First-principles data

When RhCo3Ni2Ga6 (space group I4/mmm) ((110) in-plane biaxial strain of +1.5%) is calculated with HSE06, the computed band gap is 0.0 eV. We ran HSE06+D3 on CO2 (space group P42/mnm) and found that its computed smallest direct gap is 8.736 eV. When Sn2As2Te5 (space group P-3m1) ((0001) in-plane biaxial strain of -0.5%) is calculated with LDA, the computed smallest direct gap is 0.217 eV. When BaCdPt (space group P4/nmm) is calculated with SOGGA, the computed band gap is 0.0 eV. When unstrained Cu2CoSnS4 (tetragonal, I-42m) is measured, the density is 4.56 g/cm³ (calculated from lattice parameters, X-ray). We ran PBEsol on Cu2CoSnS4 (space group Fmm2) (-2% axial strain in the [010] direction) and found that its lattice constant a is 7.530 Å, its lattice constant b is 7.409 Å, its lattice constant c is 10.61 Å, its density is 4.859 g/cm³, its mean distance to the nearest neighbour is 2.247 Å and its shortest distance from S to its first shell of neighbours is 2.200 Å. Measurements on KNbO3 (Pm-3m) find a = 4.021 Å (cubic perovskite, cubic phase, above Curie temperature) and a density of 4.634 g/cm³ (cubic perovskite, calculated from crystal structure). We ran HSE06 on cubic perovskite KNbO3 and found that its lattice constant a is 3.981 Å, its density is 4.737 g/cm³, its mean distance to the nearest neighbour is 2.155 Å, its shortest distance from K to its first shell of neighbours is 2.815 Å and its longest distance from K to its first shell of neighbours is 2.815 Å. We ran LDA on NbSe2 (space group P63mc) (remark: doubtful: it includes the strain energy of another functional's geometry) and found that its energy of formation is -0.9 eV/atom. When Ga5PAs3Sb (space group Imm2) is calculated with HSE06, the mean electron mass is 0.07 m_e.